DFT results

crystal  space group  system  method  remark  result
Na2PtS2(100) surface  Cmc21  5.3 Å film  HSE  doubtful: the k-mesh, or the interpolation on it, may be too coarse  theoretical smallest direct gap 0.262 eV
NiPt2(001) surface  I41/amd  22.8 Å film  vdW-DF-C09  -  density of states within about 0.2 eV of the Fermi level 1.604 states/eV per atom; spin polarisation near the Fermi level -47.17 %; largest spin moment on one atom 0.815 μB
AlB8Ta3  P6/mmm  -  GGA-PBEsol  -  density of states within about 0.4 eV of the Fermi level 0.242 states/eV per atom
CoFe3Ni6Pd2  Pm  Ga_Fe (next to 9 Ni and 3 Pd), 1 in 6  DFT-LDA  -  density of states within about 0.4 eV of the Fermi level 0.944 states/eV per atom; spin polarisation near the Fermi level -47.59 %; net spin moment of the cell 24.66 μB; largest spin moment on one atom 2.807 μB
Ag6Mg5Y  P2/m  In_Mg (site 1 of 3), 10% In  r2SCAN+SOC  -  density of states within about 0.4 eV of the Fermi level 0.318 states/eV per atom
Ge2RhYZn(100) surface  I-4m2  8.0 Å film  DFT-LDA  -  density of states within about 0.2 eV of the Fermi level 0.516 states/eV per atom
SiTi2  P31m  neutral V_Si (site 2 of 2), 27-atom cell, Si-rich  GGA-PBEsol  -  formation energy 3.74 eV
O6RuScSr2  R-3  N_O, 1 in 18  r²SCAN  not the ground state; doubtful: two programs disagree under PBEsol  substitution energy 4.16 eV
Zr3Au3Cu2  P-62m  (10-10) surface, 5.9 Å film  r²SCAN  -  work function 3.88 eV
HgO3Zn2(010) surface  Fdd2  5.1 Å film  BEEF-vdW  doubtful: it includes the strain energy of another functional's geometry  surface energy 0.63 J/m2
Ga2Mg3N8P2Zn  P1  -  HSE  -  volume 10.9 Å³/atom
Mg2SiZn(010) surface  Amm2  5.8 Å film  GGA-PBEsol  -  density of states within about 0.2 eV of the Fermi level 0.452 states/eV per atom